Calculated properties

Q: What does HISS give for an O vacancy with added NH near the interface of amorphous SiO2 on amorphous InGaZnO4 (2.2 Å into the amorphous InGaZnO4 from interface 1) (remark: one site in one model; shallow levels aren't counted; the passivant doesn't stay bonded at the defect; the defect moves or rebonds away from this site; a nearby site is lower; a lower state of another sort isn't counted; includes a wider rearrangement of the stack; a more oxidized form may be more stable)?
A: The preferred charge state for a Fermi level at the valence band top of amorphous InGaZnO<sub>4</sub> is 6 e and the thermodynamically stable charge state for E<sub>F</sub> at the a-InGaZnO<sub>4</sub> CBM is 0.00 e.